Q: What does HISS give for V_Ga near the HfO2/(110)-oriented GaAs interface (1.1 Å into the GaAs from interface 2, the lower (110) face of GaAs against HfO2, at a site bonded to 3 As + 1 O) (remark: one site in one model; includes a wider rearrangement of the stack; the defect moves or rebonds away from this site; not converged with the cell's size; the same calculation in HSE06 missed its lab check)?
A: The effective electron correlation energy, U_eff, of the defect in charge state -1 is 1.51 eV and the effective electron correlation energy, U_eff, of the defect in charge state -2 is -1.29 eV.

Task: estimate the HSE06 ΔSCF on r2SCAN+rVV10 geometries result for a Si atom (in H8NSi3; bonded to 2 H and N, and to O of the surface) of reacted trisilylamine (split into H8NSi3 (on Ga and O) and H (on Ga)) on bare β-Ga2O3(010) (coverage 0.73 per nm²) (remark: not checked against measurements; the surface is metastable, as it has a lower form; other products may be lower).
Answer: Si 2p3/2 core-level shift (CLS) referenced to Si coordinated by 3 H and N in gas-phase SiH3(NSi2H6) 0.84 eV

Q: What does r²SCAN give for F-43m BP containing 6.7×10²⁰ cm⁻³ of Si_B defects (1.56% of B sites) (periodic array of neutral dopants, at the undoped r2SCAN lattice, no spin-orbit coupling) (remark: not checked against measurements)?
A: The VBM shift upon doping, with host-core alignment is -0.025 eV, the spectral weight retained by the valence band edge is 100 %, the Si contribution to the valence band maximum is 0.5 %, the host-core-aligned shift of the conduction band minimum (CBM) with doping is -0.072 eV, the spectral weight retained by the conduction band edge is 98 % and the projection of the CBM state onto Si is 2.1 %.

Task: estimate the r2SCAN+rVV10 result for RuCp2 adsorbed on bare Si(111), with adatoms and rest atoms (2×2) (coverage 0.65 per nm², intact) (remark: partly dissociated, with a bond stretched by over 18%).
Answer: distortion energy of the surface on adsorption 0.78 eV, adsorbate strain energy (distortion/interaction analysis) 5.61 eV, interaction energy of the deformed adsorbate and surface -8.53 eV and nonlocal dispersion contribution to the adsorption energy -0.60 eV

Q: What does PBEsol (partly with r2SCAN force constants) + T-matrix and Boltzmann transport give for In on Zn's site in ZnTe [F-43m] (charge +1, no free-carrier scattering, 1e20 defects/cm³) (remark: the same calculation in r2SCAN missed its lab check on dopants that give free carriers; the change in the bonds probably reaches beyond the atoms calculated)?
A: The mean inverse phonon lifetime at 0.5 THz from the defect mass difference alone is 0.017 ns⁻¹, the mean inverse phonon lifetime at 1 THz from the defect mass difference alone is 0.73 ns⁻¹, the mean inverse phonon lifetime at 1.5 THz from the defect mass difference alone is 10 ns⁻¹ and the mean inverse phonon lifetime at 2 THz from the defect mass difference alone is 6.5 ns⁻¹.

Q: What does PBEsol on HSE06 geometries give for N on O's site next to a vacancy of Al in theta-Al2O3 [C2/m] (charge 0, spin 1, on the Al site with 4 O at a mean 1.77 Å and the O site with 3 Al at a mean 1.83 Å, about Cs symmetry, nucleus: N with 1 O at 1.27 Å and 1 Al at 2.30 Å, part of the defect and with the most spin)?
A: The a_iso(¹⁴N) is 25.3 MHz, the dipolar hyperfine coupling T of ¹⁴N (A∥ = A_iso + 2T) is -18.8 MHz, the ¹⁴N quadrupole coupling constant e²qQ/h is 2.46 MHz and the net unpaired spin inside the atomic Voronoi polyhedron is 1.303 electrons.

Task: estimate the r2SCAN ΔSCF on r2SCAN+rVV10 geometries result for a Hf atom (bonded to 4 N, and to O of the surface) of intact adsorbed Hf(NEt2)4 on Ru(0001)-(2×2) with 0.25 ML of O in hcp sites (coverage 0.57 per nm²) (remark: its lab check passed, but had no case like this; its calibration, in a metal, may not carry over; less sure for a transition metal in a compound).
Answer: binding energy of the Hf 4f7/2 photoemission line (zero at the Fermi level, calibrated using one measured line) 15.24 eV

Q: What does G0W0@ωB97X-D3(BJ)//ωB97X-D3(BJ) give for gaseous WF3(NH2) (name: amidotrifluorotungsten) (remark: not checked against measurements)?
A: The electron binding energy of occupied level 13, numbered downward from the highest with degenerate levels taken together is 36.1 eV and the electron binding energy of occupied level 14, numbered downward from the highest with degenerate levels taken together is 37.2 eV.

Q: What does LAK on r2SCAN geometries give for an O atom (bonded to 2 In and 1 Ga; 3.67 Å from the defect) at an O vacancy (charge +2; the missing O was bonded to 2 In and 2 Ga; nearest metals In at 2.1 Å, Ga at 2.2 Å, In at 2.2 Å, Ga at 2.5 Å and Ga at 3.7 Å) in amorphous indium-gallium oxide (2:1 In:Ga) (remark: such values missed their lab check; a learned potential made the glass)?
A: The ¹⁷O NMR quadrupolar coupling parameter C_Q is 4.63 MHz.

Task: estimate the r2SCAN+rVV10 result for the reaction P=O + H2 → P(H)-OH of one molecule with one P=O bond in amorphous phosphosilicate with a 1:8 phosphorus-to-silicon atom ratio (represented by Si32P4O74) (mean over 3 typical bonds) (remark: this method missed its lab check on reaction energies; the glass is a bond-switching model).
Answer: overall reaction energy from the free gas molecule and guest-free glass to the product (negative if downhill) 0.66 eV

Task: estimate the DD-PBE0 on HSE06 geometries result for the complex formed by C incorporated on the O sublattice and Al incorporated on the Zr sublattice in ordered Hf0.5Zr0.5O2 [Pc] (polar orthorhombic phase, Hf and Zr in alternate (001) planes, charge 0, spin 1/2, on the O site with 1 Hf and 2 Zr at a mean 2.11 Å, about C1 symmetry, nucleus: Zr with 7 O at 2.11 to 2.29 Å, 3.09 Å from the atom with the most spin).
Answer: ⁹¹Zr nuclear quadrupole coupling constant (NQCC) 15.6 MHz and net unpaired spin inside the atomic Voronoi polyhedron 0.010 electrons

Task: estimate the LAK on r2SCAN geometries result for an O atom (bonded to 2 In and 2 Zn; 3.84 Å from the defect) at an O vacancy holding one H (charge +1; as H on metal; the missing O was bonded to 2 In and 2 Zn; nearest metals Zn at 1.9 Å, In at 2.1 Å, In at 2.2 Å, Zn at 2.7 Å and Zn at 3.4 Å) in amorphous indium-zinc oxide (1:2 In:Zn) (remark: such values missed their lab check; a learned potential made the glass; includes a lasting rearrangement of the glass).
Answer: ¹⁷O NMR quadrupolar coupling parameter C_Q 1.49 MHz

Task: estimate the HSE06 ΔSCF on r2SCAN geometries result for an O atom (neighbours Zn at 1.89 Å (which has 3 O), Zn at 2.07 Å (4 O), In at 2.17 Å (6 O), In at 2.26 Å (5 O); 2.56 Å from the defect) at an O vacancy (charge +2; the missing O was bonded to 1 In and 3 Zn; nearest metals Zn at 2.2 Å, Zn at 2.2 Å, In at 2.6 Å, Zn at 2.6 Å and Zn at 3.5 Å) in amorphous indium-zinc oxide (1:3 In:Zn) (remark: not checked against measurements; a learned potential made the glass; without the cell's charged background, about 0.2 eV higher per unit of positive charge).
Answer: E_B(O 1s) − ⟨E_B(O 1s, defect-free film)⟩ 0.57 eV

Task: estimate the HSE result for Mg incorporated on the B sublattice in hexagonal BN (net spin 2 μB at charge +1 and 1 μB at charge 0) (remark: it has rearranged away from the named sites).
Answer: (0/+1) thermodynamic transition level above the valence band edge 0.98 eV and (0/+1) thermodynamic transition level below the conduction band edge 4.57 eV

Q: What does r2SCAN+rVV10 give for antipolar orthorhombic (Pbca) ZrO2 with Lu on 6.25% of the cation sites and compensating vacancies on 1.56% of the O sites (clamped to the polar phase's (001) plane at +2% biaxial strain, in its own lowest orientation, one quasi-random Zr30Lu2O63 cell) (remark: not checked against measurements)?
A: The shortest cell edge in the pseudocubic setting is 4.967 Å, the middle pseudocubic lattice parameter is 5.172 Å and the longest pseudocubic axis is 5.380 Å.

Task: estimate the RPBE//r2SCAN+rVV10 result for the reaction O-SiMe3* + Zr(NMe2)4 → O-Zr(NMe2)3* + SiMe3(NMe2) (inhibitor's displacement; following O-H* + SiMe3(NMe2) → O-SiMe3* + HNMe2; the grafted Si is bonded to one O of the surface) on α-cristobalite SiO2(101) with 4.9 single silanols per nm² (1.63 nm² cell) (remark: not checked against measurements; a barrierless path may exist; the saddle may be that of another motion).
Answer: activation energy from the adsorbed state 2.95 eV and E_TS relative to separated reactants 3.45 eV

Q: What does rev-vdW-DF2 give for AbA-BcB-AbA-BcB-CaC-BcB-stacked 6L WSe2 (sites lettered from the bottom, anions in capitals) (remark: not checked against measurements; sensitive to the choice of valence shells)?
A: The interlayer spacing between layers 1 and 2 from the bottom (nearest atomic planes) is 3.183 Å, the interlayer spacing between layers 2 and 3 from the bottom (nearest atomic planes) is 3.183 Å, the interlayer spacing between layers 3 and 4 from the bottom (nearest atomic planes) is 3.185 Å, the interlayer spacing between layers 4 and 5 from the bottom (nearest atomic planes) is 3.183 Å and the interlayer spacing between layers 5 and 6 from the bottom (nearest atomic planes) is 3.183 Å.

Q: What does HSE give for As on Si's site next to Ti on Si's site in 4H-SiC [P63mc] (4H polytype, charge 0, spin 1/2, on the hexagonal site of Si and the quasi-cubic site of Si, about Cs symmetry, nucleus: Si with 4 C at 1.83 to 1.90 Å, 3.11 Å from the atom with the most spin, mean of 2 alike)?
A: The net unpaired spin inside the atomic Voronoi polyhedron is 0.007 electrons, the s-orbital spin population in the atom's PAW sphere is 0.002 electrons and the integrated p spin density inside the atomic PAW sphere is 0.003 electrons.

Task: estimate the r2SCAN-D4//ωB97X-D3(BJ) result for the metathesis reaction WHF5 + AlH3 → WH2F4 + AlH2F in the gas phase (remark: not checked against measurements; one step's saddle wasn't found in DFT).
Answer: singlet TS enthalpy at 298 K with respect to the isolated reactants (step 2 of 2) -146.9 kJ/mol

Q: What does HSE06 on r2SCAN geometries give for a Zn atom (bonded to 4 O; 3.16 Å from the defect) at an O vacancy (charge 0; the missing O was bonded to 5 Zn; nearest metals Zn at 1.9 Å, Zn at 2.0 Å, Zn at 2.1 Å, Zn at 2.4 Å and Zn at 2.6 Å) in amorphous Ga-Zn oxide (Ga:Zn = 1:5) (remark: such values missed their lab check; a learned potential made the glass)?
A: The ⁶⁷Zn quadrupole coupling constant (C_Q) is 35.0 MHz.

Q: What does rev-vdW-DF2 give for H2 adsorbed on an aluminum-terminated Al3Ti(110) slab precovered with 11.4 chlorine atoms per nm² (1.4 nm² cell) (remark: this method missed its lab check on clean surfaces; the surface itself rearranges; an adsorbed state may be short-lived; the layer has a lower arrangement that the search missed; may include a further rebuilding of the surface)?
A: The adsorbate binding energy (negative = attractive) is -0.07 eV and the coverage-induced change in adsorption energy from the clean surface (positive if weaker) is -0.02 eV.

Q: What does harmonic transition-state theory on rev-vdW-DF2 give for the reaction CH3OH* → CH3O* + H* on Rh(211) precovered with 5.6 Cl per nm² (1.07 nm² cell) (remark: this method missed its lab check on clean surfaces' barriers; any barrier to entering the layer is left out)?
A: The decadic logarithm of the reactive sticking coefficient at 300 °C in the absence of blocking by the layer is -4.1.

Task: estimate the LAK on r2SCAN geometries result for a Ga atom (bonded to 5 O; 3.34 Å from the defect) at interstitial H (charge -1; as a hydroxyl; nearest metals Zn at 2.2 Å, In at 2.4 Å, In at 2.6 Å, In at 2.8 Å and Ga at 3.3 Å) in amorphous multicomponent oxide with In, Ga and Zn cations in a mole ratio of 2:3:1 (remark: such values missed their lab check; a learned potential made the glass; metals trap two of the electrons, and in HSE06 such forms are almost never as stable as charge +1).
Answer: ⁷¹Ga C_Q -17.0 MHz

Q: What does r²SCAN give for a Si dangling bond (backed by three O) with added H near the interface of SiO2 on Si(001) under 1.5% biaxial compression (3.3 Å into the amorphous SiO2 from interface 2) (remark: one site in one model; a lower structure may be missing; the same calculation in HSE06 missed its lab check)?
A: The energy change on passivation, with atoms exchanged with H2 molecules and the Fermi level at the centre of the silicon band gap (negative if energy is released) is -1.87 eV.